DFT results

## otherwise unpassivated GaAs(110) surface, reaction H2(g) + CH3* → H* + CH4(g) (exchange with a surface group; the molecule's H atom bonds to the surface group's C atom, and the rest of the molecule stays on the surface) at a surface Ga atom, a neighbouring As bears H, 1.35 nm² cell
transition-state theory on rev-vdW-DF2//r2SCAN+rVV10 results
remark: not checked against measurements
log10 of the rate of crossing the barrier in s⁻¹ (from the gas at 1 Torr, per free site, 400 °C): -6.4
log10 of the rate of crossing the barrier in s⁻¹ (from the gas at 1 Torr, per free site, 550 °C): -4.7
log10 of the rate of crossing the barrier in s⁻¹ (from the gas at 1 Torr, per free site, 700 °C): -3.4

## β-Si$_3$N$_4$(0001) surface with 6.0 NH$_2$/nm² and 6.0 NH/nm², reaction N-SiH2(NEt2)* + N → N-SiH2(NEtCHMe)* + NH (hydrogen abstraction by a radical; following N-H* + SiH2(NEt2)2 → N-SiH2(NEt2)* + HNEt2; the grafted Si is bonded to one NH of the surface), 1.50 nm² cell
transition-state theory on r2SCAN+rVV10 results
remark: not checked against measurements
log10 of the rate of crossing the barrier in s⁻¹ (from the gas at 1 Torr, per free site, 100 °C): 2.1
log10 of the rate of crossing the barrier in s⁻¹ (from the gas at 1 Torr, per free site, 200 °C): 2.7
log10 of the rate of crossing the barrier in s⁻¹ (from the gas at 1 Torr, per free site, 300 °C): 3.2
log10 of the rate of crossing the barrier in s⁻¹ (from the gas at 1 Torr, per free site, 400 °C): 3.5

## clean In$_{0.5}$Ga$_{0.5}$As(110), etch step HF(g) → F (on 1 In) + H (on 1 As) (HF splitting its H-F bond, starting over In and As), 1.46 nm² cell
transition-state theory on RPBE//r2SCAN+rVV10 results
remark: not checked against measurements; the alloy is an ordered stand-in
log10 of the rate of crossing the barrier in s⁻¹ (from the gas at 1 Torr, per free site, 250 °C): 2.8
log10 of the rate of crossing the barrier in s⁻¹ (from the gas at 1 Torr, per free site, 600 °C): 2.9
log10 of the rate constant of crossing the barrier in s⁻¹ (from the adsorbed state, 25 °C): 8.2
log10 of the rate constant of crossing the barrier in s⁻¹ (from the adsorbed state, 250 °C): 9.9

## hydrogen-terminated 4H-SiC(0001) with one Si-H bond per top-layer Si atom, etch step (*C)3SiH + HF(g) → (*C)2SiHF + *CH (HF breaking the Si-C back bond), 0.98 nm² cell
transition-state theory on HSE06-D3(BJ)//r2SCAN+rVV10 results
remark: r2SCAN+rVV10 missed its lab check on barriers; on the hexagonally stacked one of this polytype's two terraces
log10 of the rate of crossing the barrier in s⁻¹ (from the gas at 1 Torr, per free site, 25 °C): -34.4
log10 of the rate of crossing the barrier in s⁻¹ (from the gas at 1 Torr, per free site, 250 °C): -18.5
log10 of the rate of crossing the barrier in s⁻¹ (from the gas at 1 Torr, per free site, 600 °C): -9.9
log10 of the rate constant of crossing the barrier in s⁻¹ (from the adsorbed state, 25 °C): -28.6

## otherwise H-covered Si(001)-2×1, reaction Si3H8(g) → Si3H7* + H* (dissociative adsorption) at the two atoms of one dimer (bare Si and bare Si), 2.36 nm² cell
transition-state theory on RPBE//r2SCAN+rVV10 results
remark: r2SCAN+rVV10 missed its lab check on barriers
log10 of the rate of crossing the barrier in s⁻¹ (from the gas at 1 Torr, per free site, 400 °C): -3.5
log10 of the rate of crossing the barrier in s⁻¹ (from the gas at 1 Torr, per free site, 600 °C): -2.7
log10 of the rate of crossing the barrier in s⁻¹ (from the gas at 1 Torr, per free site, 800 °C): -2.1
log10 of the rate of crossing the barrier in s⁻¹ (from the gas at 1 Torr, per free site, 1000 °C): -1.7

## bare m-HfO$_2$(001) surface, etch step CF3I(g) → CF3 (on 1 O) + I (on 2 Hf) (CF3I breaking its C-I bond), 1.06 nm² cell
transition-state theory on r2SCAN+rVV10 results
remark: not checked against measurements; the surface is metastable, as it has a lower form
log10 of the rate of crossing the barrier in s⁻¹ (from the gas at 1 Torr, per free site, 250 °C): -7.5
log10 of the rate of crossing the barrier in s⁻¹ (from the gas at 1 Torr, per free site, 600 °C): -3.9
log10 of the rate constant of crossing the barrier in s⁻¹ (from the adsorbed state, 25 °C): -14.6
log10 of the rate constant of crossing the barrier in s⁻¹ (from the adsorbed state, 250 °C): -3.0
log10 of the rate constant of crossing the barrier in s⁻¹ (from the adsorbed state, 600 °C): 3.1

## low-cristobalite SiO$_2$(101) with 4.9 single silanol groups per square nanometre, reaction O-SiH(NMe2)2* + H2O → O-SiH(NMe2)(OH)* + HNMe2 (co-reactant's ligand exchange; following O-H* + SiH(NMe2)3 → O-SiH(NMe2)2* + HNMe2; the grafted Si is bonded to one O of the surface), 1.63 nm² cell
transition-state theory on ωB97M-V//r2SCAN+rVV10 results
remark: r2SCAN+rVV10 missed its lab check on barriers; a higher saddle may lie on the way
log10 of the rate of crossing the barrier in s⁻¹ (from the gas at 1 Torr, per free site, 100 °C): -2.5
log10 of the rate of crossing the barrier in s⁻¹ (from the gas at 1 Torr, per free site, 200 °C): -1.8
log10 of the rate of crossing the barrier in s⁻¹ (from the gas at 1 Torr, per free site, 300 °C): -1.4
log10 of the rate of crossing the barrier in s⁻¹ (from the gas at 1 Torr, per free site, 400 °C): -1.0
log10 of the rate constant of crossing the barrier in s⁻¹ (from the adsorbed state, 100 °C): 0.3
log10 of the rate constant of crossing the barrier in s⁻¹ (from the adsorbed state, 200 °C): 2.8

## otherwise hydrogen-covered germanium (001)-(2×1) surface, reaction Si3H8(g) → Si2H5* + SiH3* (dissociative adsorption) at the two atoms of one dimer (bare Ge and bare Ge), 2.56 nm² cell
transition-state theory on rev-vdW-DF2//r2SCAN+rVV10 results
remark: r2SCAN+rVV10 missed its lab check on barriers; one fragment hasn't reached its own site
log10 of the rate of crossing the barrier in s⁻¹ (from the gas at 1 Torr, per free site, 300 °C): 0.4
log10 of the rate of crossing the barrier in s⁻¹ (from the gas at 1 Torr, per free site, 400 °C): 0.4
log10 of the rate of crossing the barrier in s⁻¹ (from the gas at 1 Torr, per free site, 500 °C): 0.3
log10 of the rate constant of crossing the barrier in s⁻¹ (from the adsorbed state, 300 °C): 8.4
log10 of the rate constant of crossing the barrier in s⁻¹ (from the adsorbed state, 400 °C): 8.8
log10 of the rate constant of crossing the barrier in s⁻¹ (from the adsorbed state, 500 °C): 9.2

## otherwise H-terminated InN(0001), reaction NH3(g) + CH3* → NH2* + CH4(g) (exchange with a surface group; the molecule's H atom bonds to the surface group's C atom, and the rest of the molecule stays on the surface) at a surface In atom, H on three top atoms in four, a neighbouring In bears H, 1.30 nm² cell
transition-state theory on rev-vdW-DF2//r2SCAN+rVV10 results
remark: not checked against measurements
log10 of the rate of crossing the barrier in s⁻¹ (from the gas at 1 Torr, per free site, 400 °C): 2.4
log10 of the rate of crossing the barrier in s⁻¹ (from the gas at 1 Torr, per free site, 550 °C): 2.3
log10 of the rate of crossing the barrier in s⁻¹ (from the gas at 1 Torr, per free site, 700 °C): 2.3
log10 of the rate constant of crossing the barrier in s⁻¹ (from the adsorbed state, 400 °C): 3.4
log10 of the rate constant of crossing the barrier in s⁻¹ (from the adsorbed state, 550 °C): 5.1
log10 of the rate constant of crossing the barrier in s⁻¹ (from the adsorbed state, 700 °C): 6.2

## H-terminated AlN(000$\bar{1}$), reaction Al(CH3)3(g) + H* → Al(CH3)2* + CH4(g) (exchange with a surface group; the molecule's C atom bonds to the surface group's H atom, and the rest of the molecule stays on the surface) at a surface N atom, H on three top atoms in four, 1.00 nm² cell
transition-state theory on HSE06-D3(BJ)//r2SCAN+rVV10 results
remark: not checked against measurements
log10 of the rate of crossing the barrier in s⁻¹ (from the gas at 1 Torr, per free site, 1100 °C): 3.1
log10 of the rate of crossing the barrier in s⁻¹ (from the gas at 1 Torr, per free site, 1350 °C): 2.6
log10 of the rate of crossing the barrier in s⁻¹ (from the gas at 1 Torr, per free site, 1600 °C): 2.3
log10 of the rate constant of crossing the barrier in s⁻¹ (from the adsorbed state, 1100 °C): 8.6
log10 of the rate constant of crossing the barrier in s⁻¹ (from the adsorbed state, 1350 °C): 9.3
log10 of the rate constant of crossing the barrier in s⁻¹ (from the adsorbed state, 1600 °C): 9.9

## bare amorphous InGaZnO4, etch step PF3(g) → F (on 1 In and 1 Zn) + PF2 (on 1 O) (PF3 breaking its P-F bond), 1.16 nm² cell
transition-state theory on r2SCAN+rVV10 results
remark: not checked against measurements; one patch of a glass that a learned potential made
log10 of the rate of crossing the barrier in s⁻¹ (from the gas at 1 Torr, per free site, 250 °C): 3.3
log10 of the rate of crossing the barrier in s⁻¹ (from the gas at 1 Torr, per free site, 600 °C): 2.4
log10 of the rate constant of crossing the barrier in s⁻¹ (from the adsorbed state, 25 °C): 4.6
log10 of the rate constant of crossing the barrier in s⁻¹ (from the adsorbed state, 250 °C): 7.5
log10 of the rate constant of crossing the barrier in s⁻¹ (from the adsorbed state, 600 °C): 9.0

## clean rutile TiO$_2$(110) surface, etch step PF3(g) → F (on 1 Ti) + PF2 (on 1 O and 1 Ti) (PF3 breaking its P-F bond), 1.15 nm² cell
transition-state theory on ωB97M-V//r2SCAN+rVV10 results
remark: not checked against measurements; sensitive to the slab's thickness
log10 of the rate of crossing the barrier in s⁻¹ (from the gas at 1 Torr, per free site, 25 °C): -5.4
log10 of the rate of crossing the barrier in s⁻¹ (from the gas at 1 Torr, per free site, 250 °C): -2.6
log10 of the rate of crossing the barrier in s⁻¹ (from the gas at 1 Torr, per free site, 600 °C): -0.9
log10 of the rate constant of crossing the barrier in s⁻¹ (from the adsorbed state, 25 °C): -4.8
log10 of the rate constant of crossing the barrier in s⁻¹ (from the adsorbed state, 250 °C): 2.5
log10 of the rate constant of crossing the barrier in s⁻¹ (from the adsorbed state, 600 °C): 6.4

## fluorinated wurtzite ZnO(10-10), with 11.9 F per nm², ligand transfer F* + Zn(CH3)2 → CH3* + ZnF(CH3), which hands CH3 to a top Zn atom (originally bonded to 4 F and 1 O), 1.34 nm² cell
transition-state theory on RPBE//r2SCAN+rVV10 results
remark: r2SCAN+rVV10 missed its lab check on barriers; other bonds change too; the products lie above the transition state; the surface is metastable, as it has a lower form
log10 of the rate of crossing the barrier in s⁻¹ (from the gas at 1 Torr, per free site, 150 °C): -10.0
log10 of the rate of crossing the barrier in s⁻¹ (from the gas at 1 Torr, per free site, 250 °C): -7.8
log10 of the rate of crossing the barrier in s⁻¹ (from the gas at 1 Torr, per free site, 350 °C): -6.3

## clean MgO(100), etch step CHF3(g) → CHF2 (on 1 Mg and 1 O) + F (on 1 Mg) (CHF3 breaking its C-F bond), 1.41 nm² cell
transition-state theory on r2SCAN+rVV10 results
remark: not checked against measurements
log10 of the rate of crossing the barrier in s⁻¹ (from the gas at 1 Torr, per free site, 25 °C): -33.9
log10 of the rate of crossing the barrier in s⁻¹ (from the gas at 1 Torr, per free site, 250 °C): -18.5
log10 of the rate of crossing the barrier in s⁻¹ (from the gas at 1 Torr, per free site, 600 °C): -10.1
log10 of the rate constant of crossing the barrier in s⁻¹ (from the adsorbed state, 25 °C): -28.7
log10 of the rate constant of crossing the barrier in s⁻¹ (from the adsorbed state, 250 °C): -11.0
log10 of the rate constant of crossing the barrier in s⁻¹ (from the adsorbed state, 600 °C): -1.5

## hydroxylated monoclinic-phase ZrO$_2$ ($\bar{1}$11), bridging OH site density 4.5 per nm², reaction O-Hf(C5H5)(NMe2)2* + H2O → O-Hf(C5H5)(NMe2)(OH)* + HNMe2 (co-reactant's ligand exchange; following O-H* + HfCp(NMe2)3 → O-Hf(C5H5)(NMe2)2* + HNMe2; the grafted Hf is bonded to two O of the surface), 1.33 nm² cell
transition-state theory on RPBE//r2SCAN+rVV10 results
remark: r2SCAN+rVV10 missed its lab check on barriers; a higher saddle may lie on the way; the barrier may be largely the molecule's release from another site
log10 of the rate of crossing the barrier in s⁻¹ (from the gas at 1 Torr, per free site, 200 °C): -4.0
log10 of the rate of crossing the barrier in s⁻¹ (from the gas at 1 Torr, per free site, 300 °C): -3.1
log10 of the rate of crossing the barrier in s⁻¹ (from the gas at 1 Torr, per free site, 400 °C): -2.5
log10 of the rate constant of crossing the barrier in s⁻¹ (from the adsorbed state, 100 °C): -1.3
log10 of the rate constant of crossing the barrier in s⁻¹ (from the adsorbed state, 200 °C): 1.7
log10 of the rate constant of crossing the barrier in s⁻¹ (from the adsorbed state, 300 °C): 3.6

## Si$_{0.5}$Ge$_{0.5}$(100)(2×1) with two H per dimer (one on each atom), etch step (*Si)2Si(OH)2 + H2O(g) → (*Si)Si(OH)3 + *SiH (H2O breaking the Si-Si back bond; once the site has reacted with 1 H2O), at the Si that starts bonded to O at 1.64, O at 1.65, Si at 2.36 and Si at 2.36 Å, whose 2.36 Å bond breaks, 1.22 nm² cell
transition-state theory on r2SCAN+rVV10 results
remark: this method missed its lab check on barriers; one random arrangement of the alloy
log10 of the rate of crossing the barrier in s⁻¹ (from the gas at 1 Torr, per free site, 25 °C): -12.4
log10 of the rate of crossing the barrier in s⁻¹ (from the gas at 1 Torr, per free site, 250 °C): -6.5
log10 of the rate of crossing the barrier in s⁻¹ (from the gas at 1 Torr, per free site, 600 °C): -3.2
log10 of the rate constant of crossing the barrier in s⁻¹ (from the adsorbed state, 25 °C): -10.0
log10 of the rate constant of crossing the barrier in s⁻¹ (from the adsorbed state, 250 °C): -0.8
log10 of the rate constant of crossing the barrier in s⁻¹ (from the adsorbed state, 600 °C): 4.1